When an In atom (with a share of the trapped electrons; neighbours O at 2.07, 2.20, 2.30 and 2.44 Å; nearest metal In at 2.90 Å; 1.64 Å from the defect) at an O vacancy with one H 2.5 Å away (charge -1; as H on metal; the missing O was bonded to 3 In and 1 Zn; the metals nearest to the vacant site are In at 1.6 Å, In at 1.8 Å, Zn at 2.7 Å, In at 2.7 Å and In at 3.3 Å) in non-crystalline In–Ga–Zn oxide with [In]:[Ga]:[Zn] = 5:1:3 is calculated with r2SCAN meta-GGA (remark: such values missed their lab check, which had only other elements; a learned potential made the glass; metals trap two of the electrons, and in HSE06 such forms are almost never as stable as charge +1), the ¹¹⁵In nuclear quadrupole coupling constant (C_Q) is 265 MHz and the ηQ is 0.72. When [Mo(H₂O)₆]³⁺(aq) + HPO₄²⁻(aq) ⇌ [Mo(HPO₄)(H₂O)₅]⁺(aq) + H₂O (ligand, in any protonation state: phosphate) is calculated with LC-ωPBE-D3(BJ)/SMD//B3LYP-D4 with no outer waters (remark: the same calculation in ωB97M-V/SMD missed its lab check; the method's mean absolute error on like measurements is 10.4 log units), the log10 of the stability constant at 25 °C is 23.8. When a regular As-As bond near the interface of Al2O3 on As-terminated GaAs(001) (1.0 Å into the GaAs from interface 1, the upper As-terminated (001) face of GaAs against Al2O3, total charge +1, reaction: among the atoms of As-H-As, a step that breaks As-As and As-H and forms As-As and As-H) is calculated with r2SCAN meta-GGA (remark: one path at one site in one model; a more direct path may be much lower; only H's modes are counted, with one too many at the saddle; not checked against measurements), the ZPE correction to the forward barrier (H) is -0.039 eV, the zero-point energy contribution to the forward reaction barrier for deuterium is -0.028 eV, the ZPE correction to the reverse activation energy (H) is -0.028 eV, the ΔZPE of the reverse barrier with deuterium is -0.020 eV, the reaction-energy shift from zero-point motion for ¹H is -0.011 eV and the ΔE_ZPE (reaction, D) is -0.008 eV. We ran r2SCAN meta-GGA on an O atom (bonded to 3 Ga; to 2 Ga without the defect; 2.47 Å from the defect) at interstitial H (charge -1; as H on metal; nearest metals Ga at 1.7 Å, Ga at 1.8 Å, Ga at 2.6 Å, Ga at 2.9 Å and Ga at 3.2 Å) in amorphous Ga2O3 (remark: not checked against measurements; a learned potential made the glass; usually not the lowest form at this charge; without the cell's charged background, about 0.2 eV higher per unit of positive charge; with the core hole its sign may differ) and found that its initial-state O 1s binding energy relative to the average for oxygen in the defect-free film is -0.32 eV and its defect-induced initial-state shift in the O 1s binding energy of the same atom is 0.04 eV. We ran ωB97M-V/C-PCM//B3LYP-D4 on the aqueous oxidation of the Si-Si bond of SiF3-SiH2SiH3 (a cluster model of silicon) by peracetic acid (3 further explicit waters, etchant at 1 mol/L, multistep oxidation) (remark: this method missed its lab check; the change with temperature is unreliable) and found that its decadic logarithm of the Eyring–Polanyi rate per bond in s⁻¹ at 80 °C with etchant at 1 mol dm⁻³ is 2.0. When a Ga atom (bonded to 4 O; 2.93 Å from the defect) at an O vacancy with one H 4.1 Å away (charge -1; as H on metal; the missing O was bonded to 2 Ga and 1 Zn; the metals nearest to the vacant site are Zn at 1.3 Å, Ga at 1.4 Å, Ga at 2.5 Å, Ga at 3.3 Å and Ga at 3.7 Å) in amorphous Ga-Zn-O with Ga:Zn = 2:1 is calculated with HSE06 on r2SCAN geometries (remark: such values missed their lab check; a learned potential made the glass; metals trap two of the electrons; includes a lasting rearrangement of the glass), the NQCC C_Q for Ga-71 is 18.0 MHz. When one P atom captured by the O monovacancy in iridium(IV) oxide (space group P4₂/mnm, #136) (P next to 3 Ir and 1 O, including the vacancy's formation, P taken from P2 gas, removed O referred to the pure element) is calculated with r2SCAN+rVV10 on rescaled r2SCAN geometries (remark: not checked against measurements), the dissolution energy neglecting zero-point vibrations is 1.72 eV and the E_sol incl. r2SCAN ZPE is 1.79 eV. When Sb on Cu's site in amorphous Cu50Ta50 (mean over sites) is calculated with PBEsol on r2SCAN geometries (remark: not checked against measurements; a learned potential made the glass; only 1 site gave a value; sites were chosen for an easy hop of the host's atom), the binding energy with an adjacent copper vacancy, positive when binding is favorable is 0.13 eV and the activation barrier for a jump into an adjacent vacant Cu site is 1.06 eV. When the gas-phase reaction HfH₃F + H₂ → HfH₄ + HF is calculated with PW6B95-D3(BJ)//ωB97X-D3(BJ) (remark: the same calculation in ωB97M-V missed its lab check on transition metals' reaction enthalpies), the enthalpy change from reactants to products at 298 K is 243.5 kJ/mol. When the B_{N}-N_{B} associate in h-boron nitride (space group P6₃/mmc, #194) (at the measured lattice, charge +1, spin 1/2, about Cs symmetry, nucleus: N with 1 N at 1.34 Å and 2 B at 1.38 to 1.55 Å, part of the defect, 1.34 Å from the atom with the most spin) is calculated with PBEsol on HSE06 geometries, the a_iso(¹⁴N) is 4.20 MHz, the ¹⁴N dipolar HFCC A_dip (A∥ = A_iso + 2A_dip) is 12.8 MHz, the CQ(¹⁴N) is -3.46 MHz and the Voronoi atomic spin population ρ is 0.236 electrons. When a Zn atom (bonded to 4 O; 3.53 Å from the defect) at an O vacancy (charge 0; the missing O was bonded to 1 Ga and 3 Zn; nearest metals Ga at 1.5 Å, Zn at 1.6 Å, Zn at 2.7 Å, Zn at 2.8 Å and Zn at 3.1 Å) in amorphous Ga-Zn oxide (Ga:Zn = 1:5) is calculated with r2SCAN meta-GGA (remark: not checked against measurements; a learned potential made the glass; with the core hole its sign may differ), the initial-state Zn 1s binding energy relative to the average for zinc in the defect-free film is 0.06 eV and the defect-induced initial-state shift in the Zn 1s binding energy of the same atom is -0.21 eV. We ran PBE0-D3(BJ)//ωB97X-D3(BJ) on the gas-phase silylation Mo(CH2CHCH2)Cp(CO)2 + SiH2Cl2 → Mo(SiHCl2)Cp(CO)2 + CH3CHCH2 (remark: not checked against measurements; part of the path wasn't followed, so the barrier may be higher) and found that its ΔH‡ (298 K, singlet path, vs. separated reactants) is 79.6 kJ/mol. We ran optB86b-vdW on r2SCAN geometries on Re migration by the vacancy mechanism in RuTi (space group Pm-3m) (on Ru's site, paired with a vacancy of Ru, rich limits set by the pure elements or spontaneous vacancies, ignoring other compounds) (remark: the same calculation in r2SCAN missed its lab check; diffusion in real samples may be far faster) and found that its diffusion activation energy at the equilibrium vacancy concentration under Ru-rich conditions is 7.06 eV and its diffusion activation energy at the equilibrium vacancy concentration under Ti-rich conditions is 5.53 eV. We ran HSE06 hybrid DFT on an As atom on the Si site of a Si dangling bond backed by three N, near the interface of Si₃N₄ on the polar faces of GaN (1.0 Å into the amorphous Si3N4 from interface 2, the N face, (000-1), of GaN against Si3N4) (remark: one site in one model) and found that its total spin magnetisation in charge state 0 is 0.00 Bohr magnetons, its length of the shortest bond formed by the As atom, with N, charge state 0 is 1.896 Å and its IAO charge on the arsenic atom (q = 0) is 1.02 e. We ran DFT (PBEsol) on cobalt metal (space group P6₃/mmc, #194) (in tension along [0001], other stresses relaxed) (remark: past the first instability in PBEsol) and found that its length of the most stretched Co–Co bond at 12.5% tensile strain is 2.631 Å, its length of the most stretched Co–Co bond at 15% tensile strain is 2.671 Å, its length of the most stretched Co–Co bond at 17.5% tensile strain is 2.712 Å, its length of the most stretched Co–Co bond at 20% tensile strain is 2.753 Å, its length of the most stretched Co–Co bond at 22.5% tensile strain is 2.794 Å and its length of the most stretched Co–Co bond at 25% tensile strain is 2.836 Å. When a C atom (in COS; bonded to O and S, and to O of the surface) of reacted COS (turned into CHO2S (with OH from the slab, on Hf)) on hydroxylated monoclinic HfO2(-111), with 2.3 terminal OH and 2.3 bridging OH per nm² (coverage 0.76 per nm²) is calculated with r2SCAN on r2SCAN+rVV10 geometries (remark: other products may be lower; less sure, as electrons probably drifted into a level that the hole pulls down), the Bader charge of C with the core hole (hole charge included) is 0.26 e and the adsorbate Bader electron gain in the core-hole state (overstates charge transfer) is 0.84. We ran PBEsol on r2SCAN geometries on dissolved Y in NbAl3 (space group I4/mmm) (rich limits set by the pure elements or spontaneous vacancies, ignoring other compounds) (remark: the same calculation in r2SCAN missed its lab check) and found that its activation energy for Al-vacancy-mediated diffusion at equilibrium under Nb-rich conditions, referenced to the most stable site is 3.10 eV and its equilibrium activation energy Q for diffusion via Al vacancies in the Al-rich limit, measured from its lowest-energy site is 5.90 eV. When La on Zr's site next to La on Zr's site in ZrSiO4 (space group I41/amd) (charge -1, spin 1/2, about Cs symmetry, nucleus: O with 1 Si at 1.62 Å and 2 La at 2.39 to 2.41 Å, with the most spin) is calculated with r2SCAN on HSE06 geometries (remark: in a test radical the isotropic part was over 25% off the all-electron value), the isotropic ¹⁷O hyperfine constant A_iso is -35.0 MHz and the axial component of the ¹⁷O hyperfine tensor, (A∥ − A_iso)/2 is -48.5 MHz. We ran transition-state theory with Eckart tunneling on PW6B95-D3(BJ)//ωB97X-D3(BJ) (ωB97X-V for some structures) on the gas-phase reaction WCl₆ + H₂O₂ → W(OOH)Cl₅ + HCl (remark: the same calculation in ωB97M-V missed its lab check on rates) and found that its base-10 logarithm of the limiting high-pressure rate constant k∞ in cm³ molecule⁻¹ s⁻¹ at 100 °C is -25.4, its base-10 logarithm of the limiting high-pressure rate constant k∞ in cm³ molecule⁻¹ s⁻¹ at 200 °C is -22.8, its base-10 logarithm of the limiting high-pressure rate constant k∞ in cm³ molecule⁻¹ s⁻¹ at 300 °C is -21.1 and its base-10 logarithm of the limiting high-pressure rate constant k∞ in cm³ molecule⁻¹ s⁻¹ at 400 °C is -19.9. When the aqueous oxidation of the Si-C bond of Si(OH)F₂-CH₃ (a cluster model of a low-k organosilicate) by peracetic acid (3 further explicit waters, etchant at 1 mol/L, multistep oxidation) is calculated with r2SCAN-D4/SMD//B3LYP-D4 (remark: this method missed its lab check), the ΔG‡ at 25 °C (maximum rise in G from the reactants or any prior minimum) is 85.5 kJ/mol and the decadic logarithm of the Eyring–Polanyi rate per bond in s⁻¹ at 25 °C with etchant at 1 mol dm⁻³ is -2.2. We ran ωB97M-V//r2SCAN+rVV10 on Si₂Cl₆ adsorbate on a bare hexagonal La₂O₃(0001) slab (coverage 0.83 per nm², intact) (remark: not checked against measurements; at best metastable, as a reacted form is lower in r2SCAN+rVV10) and found that its ΔE_ads (negative means binding) is -2.19 eV. When P migration by the interstitial mechanism in Ni3Si (space group Pm-3m) (on the way P takes a site of Ni and pushes that atom out, at the highest saddle for diffusion in three dimensions, P next to 8 Ni and 4 Si, host Ni displaced off the lattice sites) is calculated with r2SCAN meta-GGA, the partial charge on phosphorus from Bader analysis is -0.23 e and the Bader atomic volume of phosphorus is 11.4 Å³. When wurtzite CdSe (P63mc) with I on 6.25% of the Se sites (1.1×10²¹ cm⁻³) (periodic array of neutral dopants, at the undoped r2SCAN+rVV10 lattice, no spin-orbit coupling) is calculated with LAK on r2SCAN geometries (remark: not checked against measurements), the Fermi level referenced to the CBM in the charged, jellium-compensated undoped cell with as many conduction electrons is 1.422 eV. When the Y_{Al}-Zr_{Al} associate in 2H-aluminium nitride (charge 0, spin 1/2, about Cs symmetry, nucleus: Y with 5 N at 2.16 to 2.93 Å, part of the defect, 3.15 Å from the atom with the most spin) is calculated with PBEsol on HSE06 geometries (remark: hardly checked against measurements for such a metal; the isotropic part lacks core polarization), the ⁸⁹Y isotropic hyperfine coupling constant is 0.50 MHz and the A_dip(⁸⁹Y) (A∥ = A_iso + 2A_dip) is -2.50 MHz.